Computed values

Within r²SCAN, AlNi4Y2Si3 (No. 115) (+1.6% biaxial strain in the (001) plane, other dimensions held) is found to have a mean nearest-neighbor separation of 2.479 Å, a minimum first-shell distance around Ni of 2.305 Å and a d_max from Ni to its first coordination shell of 2.385 Å. Within r²SCAN, Pd3Ti (No. 59) (+3% biaxial strain in the (001) plane, other dimensions held) is found to have a mean nearest-neighbor separation of 2.766 Å, a minimum first-shell distance around Pd of 2.761 Å and a d_max from Pd to its first coordination shell of 2.870 Å. Within r²SCAN+D3(BJ), Mo2S2SeTe (No. 156) (-3% biaxial strain in the (0001) plane, other dimensions held) is found to have a mean nearest-neighbor separation of 2.460 Å, a minimum first-shell distance around Te of 2.691 Å and a d_max from Te to its first coordination shell of 2.691 Å. Ir2UGe2 (No. 139) (+3% biaxial strain in the (001) plane, other dimensions held) was studied in GGA-PBEsol (remark: not the ground state), where its mean nearest-neighbor separation equals 2.627 Å, its minimum first-shell distance around Ge equals 2.477 Å and its d_max from Ge to its first coordination shell equals 2.487 Å. Within r²SCAN, CrMn8 (I4/mmm) (on the lattice of CrNi8) (remark: doubtful: a missing or small moment may come from starting with too little spin, or none) is found to have a mean nearest-neighbor separation of 2.426 Å and a ⟨d⟩ from the Mn site to its 12 NNs of 2.474 Å. SrNiGe2 (Cmcm) (+2.4% biaxial strain in the (010) plane, other dimensions held) was studied in r²SCAN, where its mean nearest-neighbor separation equals 2.617 Å, its minimum first-shell distance around Ge equals 2.396 Å and its d_max from Ge to its first coordination shell equals 2.622 Å. TlSc2RbSe4 (No. 187) (on the lattice of RbY2TlSe4) was studied in HSE, where its mean nearest-neighbor separation equals 2.977 Å and its ⟨d⟩ from the Sc site to its 6 NNs equals 2.810 Å. Within HSE, Rb2CaMgSb2 (P-4m2) (on the lattice of Rb2CaMgBi2) is found to have a mean nearest-neighbor separation of 3.374 Å and a ⟨d⟩ from the Sb site to its 4 NNs of 3.092 Å. AgCo4Ru2 (No. 160) (on the lattice of Ru2Co4Cu) was studied in GGA-PBEsol, where its mean nearest-neighbor separation equals 2.427 Å and its ⟨d⟩ from the Ag site to its 12 NNs equals 2.637 Å. MoWAl2Co4 (Amm2) (on the lattice of MoWIr2Co4) was studied in GGA-PBEsol, where its mean nearest-neighbor separation equals 2.453 Å and its ⟨d⟩ from the Al site to its 12 NNs equals 2.608 Å. Ag2CaLi2P2 (No. 166) (-2.4% biaxial strain in the (10-10) plane, other dimensions held) was studied in r²SCAN, where its mean nearest-neighbor separation equals 2.562 Å, its minimum first-shell distance around Li equals 2.494 Å and its d_max from Li to its first coordination shell equals 3.295 Å. Ru7Rh (No. 225) (on the lattice of RhCo7) was studied in GGA-PBEsol, where its mean nearest-neighbor separation equals 2.493 Å and its ⟨d⟩ from the Ru site to its 12 NNs equals 2.493 Å. Cu5Ta3 (No. 65) (on the lattice of Ta3Co5) was studied in GGA-PBEsol, where its mean nearest-neighbor separation equals 2.525 Å and its ⟨d⟩ from the Cu site to its 12 NNs equals 2.627 Å. Within r²SCAN, GaHg2CuSe4 (No. 8) (on the lattice of CuHg2InSe4) is found to have a mean nearest-neighbor separation of 2.505 Å and a ⟨d⟩ from the Ga site to its 4 NNs of 2.525 Å. Within r²SCAN+rVV10, Ge6SnTe8 (No. 148) (+1.5% shear strain between [11-20] and [0001]) is found to have a mean nearest-neighbor separation of 2.733 Å, a minimum first-shell distance around Sn of 2.965 Å and a d_max from Sn to its first coordination shell of 2.970 Å. V3Se (No. 121) (+4.5% uniaxial strain along [001], other dimensions held) was studied in r²SCAN, where its mean nearest-neighbor separation equals 2.457 Å, its minimum first-shell distance around Se equals 2.498 Å and its d_max from Se to its first coordination shell equals 2.539 Å. C22H32Se4 (P-1) (on the lattice of C22H32S4) was studied in r²SCAN+D3(BJ), where its mean nearest-neighbor separation equals 1.186 Å and its ⟨d⟩ from the Se site to its 2 NNs equals 1.888 Å. Sn7S5Se2 (C2/m) (on the lattice of Pb7S5Se2) was studied in r²SCAN, where its mean nearest-neighbor separation equals 2.838 Å and its ⟨d⟩ from the Sn site to its 6 NNs equals 3.021 Å. Sn7S3SeTe3 (No. 160) (on the lattice of Pb7S3SeTe3) was studied in r²SCAN, where its mean nearest-neighbor separation equals 2.940 Å and its ⟨d⟩ from the Sn site to its 6 NNs equals 3.135 Å. Within r²SCAN, In2Ir2Ca (No. 139) (+3% uniaxial strain along [001], other dimensions held) is found to have a mean nearest-neighbor separation of 2.753 Å, a minimum first-shell distance around Ir of 2.452 Å and a d_max from Ir to its first coordination shell of 2.752 Å. Within GGA-PBEsol, Mn4NbHf3 (No. 47) (on the lattice of Ti3NbMn4) is found to have a mean nearest-neighbor separation of 2.541 Å and a mean distance between the Hf site and its first-shell neighbors of 2.702 Å. Within r²SCAN+rVV10, GeAs4STe6 (P-3m1) (+1.5% biaxial strain in the (0001) plane, other dimensions held) is found to have a mean nearest-neighbor separation of 2.846 Å, a minimum first-shell distance around Te of 2.828 Å and a d_max from Te to its first coordination shell of 3.008 Å. SnPTe3 (No. 11) (on the lattice of SnAsTe3) was studied in r²SCAN, where its mean nearest-neighbor separation equals 2.770 Å and its ⟨d⟩ from the P site to its 6 NNs equals 2.887 Å. SnHg3STe3 (P3m1) (on the lattice of SnCd3STe3) was studied in GGA-PBEsol, where its mean nearest-neighbor separation equals 2.760 Å and its ⟨d⟩ from the Hg site to its 4 NNs equals 2.820 Å.